Calculated properties

transition-state theory on r2SCAN+rVV10 gives (cyclopentadienyl)tris(dimethylamido)hafnium adsorbed on a full inhibitor layer of bis(dimethylamino)dimethylsilane (bound by SiMe2(NMe2)2 → SiC4H12N* + C2H6N*; 1.3 per nm²) on pristine W(110) (1.48 nm² cell, gas at 10 Pa) (remark: not checked against measurements; with estimated vibrations) a log10 of the equilibrium fractional coverage by the intact molecule at 250 °C, ignoring reactions of -8.8.

transition-state theory on r2SCAN+rVV10 predicts that tricarbonyl(2,3-dimethylbutadiene)ruthenium adsorbed on a full inhibitor layer of bis(dimethylamino)dimethylsilane (bound by SiMe2(NMe2)2 + H* → SiC4H12N* + C2H7N; 2.1 per nm²), less one molecule per cell, on amorphous SiO2 with 4.1 OH per nm² (1.45 nm² cell, gas at 10 Pa) (remark: not checked against measurements; one patch of a glass that a learned potential made; the reference layer relaxed to a lower form; the slab has a lower form; with estimated vibrations) has a log10 of the equilibrium fractional coverage by the intact molecule at 250 °C, ignoring reactions of -9.2.

transition-state theory on rev-vdW-DF2//r2SCAN+rVV10 predicts that H2 adsorbed on β-Si3N4(0001) with 6.0 OH and 6.0 NH per nm², carrying the product of O-H* + MoO2Br2 → O-MoO2Br* + HBr (1.50 nm² cell, gas at 10 Pa) (remark: not checked against measurements; the reference surface relaxed to a lower form; the slab has a lower form) has a log10 of the equilibrium fractional coverage by the intact molecule at 250 °C, ignoring reactions of -8.2.

transition-state theory on optB88-vdW//r2SCAN+rVV10 predicts that bis(ethylcyclopentadienyl)ruthenium adsorbed on a full inhibitor layer of isopropanol (bound by iPrOH → C3H7O* + ½ H2; 5.0 per nm²), less one molecule per cell, on pristine (100) surface of TiN (1.78 nm² cell, gas at 10 Pa) (remark: not checked against measurements; with estimated vibrations) has a log10 of the equilibrium fractional coverage by the intact molecule at 250 °C, ignoring reactions of -5.8.

transition-state theory on ωB97M-V//r2SCAN+rVV10 predicts that H2 adsorbed on a-HfO2 with 6.7 OH groups per nm² after chemisorption of Ru(DMBD)(CO)3 as Ru(DMBD)(CO)2* with loss of CO (1.19 nm² cell, gas at 10 Pa) (remark: not checked against measurements; one patch of a glass that a learned potential made; the precursor's own reaction is doubtful) has a log10 of the equilibrium fractional coverage by the intact molecule at 250 °C, ignoring reactions of -7.7.

transition-state theory on ωB97M-V//r2SCAN+rVV10 gives MoO2Cl2 adsorbed on a full inhibitor layer of butanethiol (bound by BuSH + OH* → C4H9S* + H2O; 2.7 per nm²) on amorphous TiO2 with 4.1 OH per 100 Å² of surface (1.46 nm² cell, gas at 10 Pa) (remark: not checked against measurements; one patch of a glass that a learned potential made; with estimated vibrations) a log10 of the equilibrium fractional coverage by the intact molecule at 400 °C, ignoring reactions of -3.6.

transition-state theory on HSE06-D3(BJ)//r2SCAN+rVV10 predicts that SnCl4 adsorbed on Ge(100)-(2×1), with one H on each dimer atom (1.28 nm² cell, gas at 10 Pa) (remark: not checked against measurements) has a log10 of the equilibrium fractional coverage by the intact molecule at 250 °C, ignoring reactions of -6.8.

transition-state theory on r2SCAN+rVV10 predicts that MoO2Cl2 adsorbed on a full inhibitor layer of aniline (bound by aniline → C6H6N* + ½ H2; 2.0 per nm²), less one molecule per cell, on pristine Co(0001) (1.47 nm² cell, gas at 10 Pa) (remark: not checked against measurements; with estimated vibrations) has a log10 of the equilibrium fractional coverage by the intact molecule at 400 °C, ignoring reactions of 0.0.

transition-state theory on optB88-vdW//r2SCAN+rVV10 predicts that octylphosphonic acid adsorbed on pristine Ru(0001) (1.57 nm² cell, gas at 10 Pa) (remark: not checked against measurements; crowded by its periodic images) has a log10 of the equilibrium fractional coverage by the intact molecule at 250 °C, ignoring reactions of 0.0.

transition-state theory on optB88-vdW//r2SCAN+rVV10 gives bis(cyclopentadienyl)dimethylhafnium adsorbed on pristine Cu(111) (0.88 nm² cell, gas at 10 Pa) (remark: not checked against measurements) a log10 of the equilibrium fractional coverage by the intact molecule at 250 °C, ignoring reactions of -5.6.

transition-state theory on ωB97M-V//r2SCAN+rVV10 predicts that (dimethylamino)trimethylsilane adsorbed on Al2O3 (amorphous, 7.2 surface F per nm²) (1.11 nm² cell, gas at 10 Pa) (remark: not checked against measurements; one patch of a glass that a learned potential made; the slab has a lower form) has a log10 of the equilibrium fractional coverage by the intact molecule at 250 °C, ignoring reactions of 0.0.

transition-state theory on rev-vdW-DF2//r2SCAN+rVV10 gives GeCl4 adsorbed on unpassivated, adsorbate-free p(2x2) Si0.5Ge0.5(100) with buckled surface dimers (1.22 nm² cell, gas at 10 Pa) (remark: not checked against measurements; one random arrangement of the alloy) a log10 of the equilibrium fractional coverage by the intact molecule at 250 °C, ignoring reactions of -8.3.

transition-state theory on r2SCAN+rVV10 gives methoxo(methyl)bis(methylcyclopentadienyl)hafnium adsorbed on a-WO3 with 4.1 OH/nm² (W native oxide model) (1.46 nm² cell, gas at 10 Pa) (remark: not checked against measurements; one patch of a glass that a learned potential made) a log10 of the equilibrium fractional coverage by the intact molecule at 250 °C, ignoring reactions of -4.9.

transition-state theory on HSE06-D3(BJ)//r2SCAN+rVV10 gives MoO2Cl2 adsorbed on amorphous MoO3 with 4.1 × 10¹⁴ OH/cm² (model of Mo native oxide) (1.46 nm² cell, gas at 10 Pa) (remark: not checked against measurements; one patch of a glass that a learned potential made) a log10 of the equilibrium fractional coverage by the intact molecule at 250 °C, ignoring reactions of -6.6.

transition-state theory on rev-vdW-DF2//r2SCAN+rVV10 gives Hf(NO3)4 adsorbed on AlN(0001) surface terminated by NH2 on three quarters of the top Al and by NH3 on the remaining quarter (1.00 nm² cell, gas at 10 Pa) (remark: not checked against measurements; the adsorbed molecule has a nearly broken bond; the polar slab has an unscreened field) a log10 of the equilibrium fractional coverage by the intact molecule at 250 °C, ignoring reactions of -12.0.

transition-state theory on r2SCAN+rVV10 predicts that tetrakis(dimethylamido)hafnium adsorbed on a full inhibitor layer of butanal (bound by butanal → C4H7O* + ½ H2; 5.9 per nm²) on pristine Mo(110) (1.54 nm² cell, gas at 10 Pa) (remark: not checked against measurements; with estimated vibrations) has a log10 of the equilibrium fractional coverage by the intact molecule at 250 °C, ignoring reactions of -10.2.